Computed values

According to DFT-r2SCAN, tetragonal SrTiO3 (I4/mcm) has a density of 5.11 g/cm³, an energy above competing phases of -47 meV/atom and a cohesive energy of 6.45 eV/atom. Experimentally, SrTiO3 (Pm-3m) has a density of 5.123 g/cm³ (298 K).
According to r²SCAN+U, pyroxene NaMnGe2O6 has a density of 4.56 g/cm³ and an energy above competing phases of 3 meV/atom.
At the optB86b-vdW level, Ca2CdAs2 (Cmc2_1) shows a density of 4.58 g/cm³ and an energy above competing phases of -47 meV/atom.
At the DFT-r2SCAN level, V10Ge3Si3 (Fmm2) shows a density of 6.35 g/cm³, an energy above competing phases of 0 meV/atom, a cohesive energy of 5.06 eV/atom and a states at Fermi level of 0.48 per eV per atom.
According to DFT-r2SCAN, Mg8HfPd40Sb7 (I4/mmm) has a density of 9.64 g/cm³, an energy above competing phases of 36 meV/atom, a cohesive energy of 4.11 eV/atom and a states at Fermi level of 0.25 per eV per atom.
At the DFT-r2SCAN level, ZnScGaO4 (R3m) shows a density of 5.14 g/cm³, an energy above competing phases of 36 meV/atom and a cohesive energy of 5.40 eV/atom.
According to DFT-r2SCAN, Ti2Nb2SiC3 (P6_3/mmc) has a density of 6.02 g/cm³, an energy above competing phases of 36 meV/atom, a cohesive energy of 7.03 eV/atom and a states at Fermi level of 0.22 per eV per atom.
At the r²SCAN+rVV10 level, InSi6Te8 (R-3) shows a density of 4.84 g/cm³, an energy above competing phases of 248 meV/atom, a cohesive energy of 3.34 eV/atom and a states at Fermi level of 0.48 per eV per atom.
According to DFT-r2SCAN, Gd2Co2GaC (Immm) has a density of 8.26 g/cm³, an energy above competing phases of 13 meV/atom, a cohesive energy of 5.03 eV/atom and a states at Fermi level of 0.49 per eV per atom.
According to r²SCAN+rVV10, Sr4Hf3TiO12 (Im-3m) has a density of 7.00 g/cm³, an energy above competing phases of 43 meV/atom and a cohesive energy of 6.97 eV/atom.
At the DFT-r2SCAN level, ThPdAl (P-62m) shows a density of 9.46 g/cm³, an energy above competing phases of -61 meV/atom, a cohesive energy of 5.37 eV/atom and a states at Fermi level of 0.45 per eV per atom.
At the DFT-r2SCAN level, Mn2NF (Cm) shows a density of 4.81 g/cm³, a cohesive energy of 4.32 eV/atom and a states at Fermi level of 0.034 per eV per atom.
At the r²SCAN+rVV10 level, ScSeS (P-1) shows a density of 4.09 g/cm³, an energy above competing phases of 54 meV/atom and a cohesive energy of 5.06 eV/atom.
At the DFT-r2SCAN level, ScFe10Si2 (Immm) shows a density of 6.76 g/cm³, an energy above competing phases of 31 meV/atom, a cohesive energy of 4.81 eV/atom and a states at Fermi level of 0.54 per eV per atom.
At the DFT-r2SCAN level, SrLa3Pt8 (R3m) shows a density of 14.34 g/cm³, an energy above competing phases of 2 meV/atom, a cohesive energy of 6.03 eV/atom and a states at Fermi level of 0.52 per eV per atom.
According to DFT-r2SCAN, La2Sn2O7 (P2_1/c) has a density of 6.26 g/cm³, an energy above competing phases of 196 meV/atom and a cohesive energy of 5.73 eV/atom.
At the DFT-r2SCAN level, BaZnAs2O7 (P2_1/c) shows a density of 4.78 g/cm³, an energy above competing phases of -5 meV/atom and a cohesive energy of 4.55 eV/atom.
According to DFT-r2SCAN, W2Al (P-3m1) has a density of 14.13 g/cm³, an energy above competing phases of 74 meV/atom, a cohesive energy of 6.55 eV/atom and a states at Fermi level of 0.49 per eV per atom.
At the r²SCAN+rVV10 level, As2OS2 (P4/nmm) shows a density of 4.58 g/cm³, an energy above competing phases of 250 meV/atom and a cohesive energy of 3.32 eV/atom.
At the DFT-HSE06 level, La7LuCu16O32 (C2) shows a density of 6.71 g/cm³ and an energy above competing phases of 14 meV/atom.
According to HSEsol, Cs16TlAg7Nd8Br48 (Fm-3m) has a density of 4.54 g/cm³ and an energy above competing phases of 27 meV/atom.
At the r²SCANh level, In2AsS (P4/mmm) shows a density of 6.29 g/cm³ and an energy above competing phases of 140 meV/atom.
At the r²SCAN+rVV10 level, Ag8Cd4Ge3NbTe12Se4 (Cm) shows a density of 5.94 g/cm³, an energy above competing phases of 80 meV/atom and a cohesive energy of 3.02 eV/atom.
At the DFT-HSE06 level, KNaNdTaO5 (P4/nmm) shows a density of 5.67 g/cm³ and an energy above competing phases of -23 meV/atom.
According to r²SCAN+rVV10, NaDyS2 (R-3m) has a density of 4.67 g/cm³ and an energy above competing phases of -142 meV/atom.
At the r²SCAN+rVV10 level, MgTaO4 (P-1) shows a density of 6.34 g/cm³, an energy above competing phases of 135 meV/atom and a cohesive energy of 6.34 eV/atom.
At the r²SCAN+rVV10 level, RbLaSe2 (R-3m) shows a density of 4.70 g/cm³, an energy above competing phases of -143 meV/atom and a cohesive energy of 4.69 eV/atom.
According to r²SCAN+rVV10, huntite-type TmAl3(BO3)4 has a density of 4.55 g/cm³ and an energy above competing phases of -11 meV/atom.
At the r²SCAN+rVV10 level, Li2TaO3 (Immm) shows a density of 7.46 g/cm³, an energy above competing phases of 99 meV/atom, a cohesive energy of 5.96 eV/atom and a states at Fermi level of 0.18 per eV per atom.
According to r²SCAN+rVV10, perovskite RbCaH3 has a density of 2.36 g/cm³, an energy above competing phases of 13 meV/atom and a cohesive energy of 2.53 eV/atom.
According to DFT-r2SCAN, Rb2MnAs2 (Ibam) has a density of 3.77 g/cm³, an energy above competing phases of 102 meV/atom, a cohesive energy of 2.61 eV/atom and a states at Fermi level of 0.43 per eV per atom.
At the DFT-r2SCAN level, Ca7SnSb2O2 (I4mm) (nonmagnetic calculation) shows a density of 3.77 g/cm³ and a cohesive energy of 4.17 eV/atom.